DFT results

[HSE06] diamond-cubic germanium in Fd-3m, no. 227, Cr(Ge), Δμ_i = 0 for all elements, relative to the elemental phases (remark: an unsure finite-size correction; a hybrid suits this metal reservoir poorly; not checked against measurements): midgap formation energy = 1.91 eV, equilibrium charge state for a mid-gap Fermi level = -1 e, E_form at the VBM (q = 0) = 2.03 eV, E_form at the VBM (q = -1) = 2.29 eV
[GGA-PBEsol] α-cristobalite SiO₂(101) surface with 4.9 single silanol groups per nm², band of the Si-O stretch of OH bonded to Si (mixed with the motion of the slab's own bonds; one mode per cell) at the reacting site after the step O-H* + Ru(EtCp)(dmpd) → O-Ru(EtCp)* + Hdmpd (dmpd = 2,4-dimethylpentadienyl), cell covering 1.6 square nanometres (remark: not checked against measurements; the product may have lower forms; rough, from few k-points): IR intensity per cell summed over both in-plane directions = 240 km/mol
[ωB97M(2)//PBE0-D3(BJ)] gas-phase reaction TiCl3(Me-amd) → TiCl2(Me-amd) + Cl, Me-amd: N,N'-dimethylacetamidinato: bond dissociation energy at 298 K (as an enthalpy) = 332.4 kJ/mol
[DD-RSH-CAM] rhombohedral indium gallium zinc oxide (ZnInGaO₄) in R3m, no. 160, Tiᵢ (remark: the guest may have taken a host atom's site; this charge state isn't settled): distance between Ti and its nearest neighbor O in the +4 charge state = 1.80 Å, distance between Ti and its nearest neighbor O in the +3 charge state = 1.84 Å
[HSE06 on r2SCAN+rVV10 geometries] free-standing (001) slab of monoclinic (P21/c) ZrO₂ with 6 cation layers, +1.5% equibiaxial strain, adsorbate-free (remark: not checked against measurements; the k-mesh can miss a band edge): bulk-referenced electron affinity (average of the two surfaces) = 3.02 eV
[HSE06] yttrium–silicon co-doped tetragonal ZrO₂ (P42/nmc), on 6.25% and 3.12% of cation sites respectively, with 1.56% of O sites vacant as compensation, relaxed lattice parameters and positions (zero stress), one Zr₂₉Y₂SiO₆₃ SQS, no configurational averaging (remark: not checked against measurements; the tetragonal cell is distorted, and is tetragonal only on average): mean optical dielectric constant = 4.58
[rev-vdW-DF2//r2SCAN+rVV10] CaF₂ surface with (111) orientation, reaction Ca(acac)2* → Ca vacancy + Ca(acac)2(g) at a top Ca atom (originally bonded to 7 F), simulation cell with a 1.52 nm² cross-section parallel to the surface (remark: not checked against measurements; crowded by its periodic images): desorption energy of the volatile etch product = 3.86 eV
[r2SCAN+rVV10//rev-vdW-DF2] reaction Ru(cymene)(chd)* → Ru(cymene)* + chd* on Ru(0001) precovered with 5.0 H per nm², 1.59 nm² cell, chd: 1,3-cyclohexadiene, cymene: p-cymene (remark: the same calculation in rev-vdW-DF2 missed its lab check on clean surfaces' barriers; the search may have missed a lower arrangement of the layer; the path may rise further; any barrier to entering the layer is left out; only an estimate, as no saddle converged): E_TS − E(gas-phase reactant) = -1.00 eV
[RPBE on rescaled r2SCAN geometries] orthorhombic titanium disilicide (TiSi₂) in Fddd, no. 70, Nᵢ, p(NH₃) = p(H₂) = 1 bar, assuming no compound formation (remark: not checked against measurements): log10 of the nitrogen solubility (atoms per host atom) at 100 °C = -20.0, log10 of the nitrogen solubility (atoms per host atom) at 400 °C = -10.6, log10 of the nitrogen solubility (atoms per host atom) at 800 °C = -6.1
[r2SCAN-D4//ωB97X-D3(BJ)] unimolecular decomposition of Si₂F₆ to 2 SiF₃ in the gas phase, parent molecule: hexafluorodisilane (remark: not checked against measurements): bond dissociation energy (BDE) at 0 K = 3.40 eV
[LAK on r2SCAN geometries] amorphous In-Ga-Zn oxide (In:Ga:Zn = 1:2:1), O atom (bonded to 2 Ga and 1 Zn; 3.04 Å from the defect) at an O vacancy holding one H (charge -1; as H on metal; the missing O was bonded to 3 Ga; nearest metals In at 1.6 Å, Zn at 1.7 Å, In at 2.6 Å, Ga at 2.7 Å and Zn at 3.9 Å) (remark: such values missed their lab check; a learned potential made the glass; metals trap two of the electrons, and in HSE06 such forms are almost never as stable as charge +1): C_Q(¹⁷O) = 5.16 MHz
[transition-state theory on rev-vdW-DF2//r2SCAN+rVV10] Cu₂O(100) with 5.6 bridging OH per 100 Å² (model for the native oxide on copper), MoOF4 adsorbed, cell footprint 1.43 nm² (remark: not checked against measurements; an electron probably moves on adsorption): molecular desorption activation energy from the local Arrhenius slope at 250 °C = 1.21 eV, log10 of the rate constant for non-dissociative desorption in s⁻¹ at 150 °C = 2.7, log10 of the rate constant for non-dissociative desorption in s⁻¹ at 250 °C = 5.5, log10 of the rate constant for non-dissociative desorption in s⁻¹ at 350 °C = 7.4, log10 of the rate constant for non-dissociative desorption in s⁻¹ at 450 °C = 8.7
[r²SCAN] Ge at the Σ17 (530)[001] symmetrical tilt grain boundary in body-centred cubic Mo, substitutional at a Mo site 3.0 Å from the GB plane, one solute per 0.87 nm² (remark: this method missed its lab check): E_seg relative to a substitutional site in bulk Mo (negative if bound) = -0.24 eV
[r2SCAN+rVV10 with HSE06 band edges] romarchite (tin monoxide), Fᵢ, Δμ_i = 0 for all elements, relative to the elemental phases (remark: an unsure finite-size correction; a lower state may be missing; not checked against measurements): midgap formation energy = -2.55 eV, equilibrium charge state for a mid-gap Fermi level = 1 e
[ωB97M-V//ωB97X-D3(BJ)] gaseous Ge(vinyl), name: vinylgermanium: contribution of germanium 4p atomic orbitals to the molecular orbital that loses an electron on vertical ionization = 91 %, contribution of carbon 2p atomic orbitals to the molecular orbital that loses an electron on vertical ionization = 5 %, rms radius of the hole orbital for vertical ionization = 1.8 Å
[r2SCAN+SOC] rock-salt scandium arsenide in Fm-3m, no. 225, crystal structure from r2SCAN: G/A (ballistic) across (001) = 0.140 ×10¹⁵ S/m², G/A (ballistic) across (110) = 0.141 ×10¹⁵ S/m², G/A (ballistic) across (111) = 0.144 ×10¹⁵ S/m²
[RPBE//rev-vdW-DF2] adlayer of Me-amd on Si-terminated MnP-type RhSi(011) (axes b < a < c), 1.58 nm² cell, Me-amd: N,N'-dimethylacetamidinate (remark: not checked against measurements; a forced packing, past saturation): adlayer energy of formation normalized per adsorbate, 5.1 adsorbates per nm², reference gases CH₄, NH₃ and H₂ = 6.67 eV
[scalar-relativistic r2SCAN] neutral Ne atom interacting with a neutral Te atom in vacuum, lowest-energy spin-unrestricted solution found: net number of unpaired spins at a separation of 0.5 Å = 0.00, net number of unpaired spins at a separation of 0.6 Å = 0.00, net number of unpaired spins at a separation of 0.7 Å = 0.00, net number of unpaired spins at a separation of 0.8 Å = 0.00, net number of unpaired spins at a separation of 0.9 Å = 0.00, net number of unpaired spins at a separation of 1 Å = 0.00
[HSE06] monoclinic HZO (HfZrO₄) in Pc, no. 7, Ti(Hf), polar orthorhombic phase, Hf and Zr in alternate (001) planes, charge +1, spin 1/2, about C1 symmetry, nucleus: Zr with 7 O at 2.03 to 2.29 Å, 2.29 Å from the atom with the most spin (remark: hardly checked against measurements for such a metal; a lower, rearranged state exists; the isotropic part is numerically unsure by about 3 MHz; the isotropic part lacks core polarization): ⁹¹Zr hyperfine interaction tensor eigenvalue closest to zero = 2.90 MHz, ⁹¹Zr hyperfine interaction tensor eigenvalue of second-largest magnitude = 4.69 MHz, ⁹¹Zr hyperfine interaction tensor eigenvalue of greatest magnitude = 4.99 MHz
[HISS + one-dimensional multiphonon theory with HSE06 coupling] o-hafnium oxide in Pca2₁, no. 29, Hᵢ, net magnetization 0 μB (q = +1), 1 μB (q = 0) (remark: one charge is never the lowest (negative U); from an extrapolated curve; other routes probably dominate; near or past the s-wave limit, so it only shows fast capture; such values missed their lab check badly, and real capture can be far faster): direct nonradiative multiphonon electron capture cross section at room temperature, initial charge state +1 = 3.3e-15 cm²
[B3LYP-D4/C-PCM] aqueous cleavage of the Sn-O bond of Sn(OH)3-OZn(OH)(H2O)2 (a cluster model of an oxide of In, Ga, Zn or Sn, such as IGZO or ITO) by H3PO4, plus 3 explicit H2O, etchant conc. 1 M, route beginning with attachment of the incoming group to the metal (remark: this method missed its lab check; the metal has fewer neighbors than in many solids, so may react far more easily than its film; the metal may hold too few waters; ωB97M-V's barriers on metals are below measured ones; forms with a further bridge, which can be much lower, were left out): Gibbs free energy increase at 25 °C between the two points that define the ωB97M-V barrier = 42.3 kJ/mol
[PBE0-D3(BJ)/SMD//B3LYP-D4] the aqueous cleavage of the Si-Ge bond of SiH-Ge at a corner of a ten-atom cage cut from silicon and capped with H, as on a (111) face, with Si elsewhere (a cluster model of SiGe) by OH⁻, 3 further explicit waters, etchant at 1 mol/L, an alternative to the lowest path found, associative path (remark: this method missed its lab check; rough, as a constrained structure stands in for a saddle; ωB97M-V's barriers for Ge and SiGe are far above those from measured etch rates): maximum Gibbs energy rise from the reactants or any minimum to a later transition state at 25 °C = 58.2 kJ/mol
[PBE0-D3(BJ)//ωB97X-D3(BJ)] gas-phase dissociative electron attachment e⁻ + Mo(NtBu)(OH) → Mo(NtBu)⁻ + OH (remark: not checked against measurements): reaction threshold energy from thermochemistry at 0 K = 4.35 eV
[HISS] zinc-blende SiGe in F-43m, no. 216, V(Si)–B(Ge) center, atomically ordered alloy, net magnetization 2 μB/cell (q = -1), 1 μB/cell (q = -2) (remark: the spin is unsure; the pair isn't bound at some charges; such values missed their lab check): full width at half maximum of the emission band at 0 K for hole capture at charge -2 = 0.13 eV
[r²SCAN] 2H-WSe2 in P63/mmc, interstitial H next to interstitial H, 2H polytype, at the measured lattice, charge 0, Ci but nearly C2h symmetry, local vibrational mode: the highest of 5, mainly a stretch of H-H: KE(H)/KE(mode) for one of the defect's two H atoms = 0.50, mode kinetic energy fraction on the second of the defect's two H atoms = 0.50, angle of the mode eigenvector to the crystallographic c axis at the second of the defect's two hydrogen atoms = 86 degrees
[r²SCAN] tetragonal molybdenum disilicide (MoSi₂) in I4/mmm, no. 139, vacancy-mediated silver diffusion, substitutional on the Mo site, paired with V_Mo (remark: not checked against measurements; may not be converged with the cell's size): E_b(solute–vacancy), with E_b > 0 for attraction = 0.36 eV
[r2SCAN+rVV10] scandium-doped tetragonal ZrO₂ (space group P42/nmc) with Sc on 6.25% of its cation sites and compensating vacancies on 1.56% of its O sites, ε_xx = ε_yy = -3% referred to the polar phase's (001) plane, this phase's own lowest-energy orientation, one SQS realization, Zr₃₀Sc₂O₆₃ (remark: this method missed its lab check): total energy relative to the ferroelectric orthorhombic (Pca2_1) film = -27.4 meV per formula unit
[rev-vdW-DF2//r2SCAN+rVV10] amorphous Al2O3 with 7.2 OH per nm², reaction [C2H5S]* + Mo(CO)6 → [C2H5S]Mo(CO)5* + CO at a full inhibitor layer of ethanethiol (bound by EtSH + OH* → C2H5S* + H2O; 4.5 per nm²), 1.11 nm² cell (remark: not checked against measurements; one patch of a glass that a learned potential made; the slab has a lower form): apparent activation energy relative to the separated reactants = 0.85 eV, activation energy from the adsorbed state = 1.22 eV, adsorbed-product state energy with respect to the isolated reactants = 0.42 eV, reaction energy from the separated reactants to the separated products = 0.42 eV
[RPBE//rev-vdW-DF2] Mo/N-terminated β-Mo₂N(001) with adsorbed MoF₃ (remark: the same calculation in rev-vdW-DF2 missed its lab check on binding energies): harmonic Gibbs free energy of adsorption at 10 Pa and 200 °C = -1.84 eV, harmonic Gibbs free energy of adsorption at 10 Pa and 300 °C = -1.54 eV, harmonic Gibbs free energy of adsorption at 10 Pa and 400 °C = -1.25 eV
[PBEsol ΔSCF on r2SCAN+rVV10 geometries] AlN(10-10) (clean surface), N atom (bonded to 2 C and Si, and to Al of the surface; one of 2 alike) of intact adsorbed SiMe2(NMe2)2, surface coverage 1.08 nm⁻² (remark: not checked against measurements; at best metastable, as a reacted form is lower): N 1s core-level shift with respect to N bound to 2 C and Si in gaseous bis(dimethylamino)dimethylsilane = 1.69 eV
[r2SCAN+rVV10] pristine (0001) face of beta-Si₃N₄, band of the antisymmetric deformation of CH3 bonded to N (mixed with the scissor of CH2 bonded to C and N; antisymmetric deformation of CH3 bonded to C; the higher in wavenumber of 2 such; 7 modes per cell) at the reacting site after the step Hf(NEtMe)4 → Hf(NEtMe)3* + NEtMe*, cell covering 1.5 square nanometres (remark: the product may have lower forms): contribution of the assigned motion to the band = 60 %
[r2SCAN+SOC] tetragonal Cu₂CaGe₂ in I4/mmm, no. 139, crystal structure from r2SCAN: average carrier speed at the Fermi level = 9.14 ×10⁵ m/s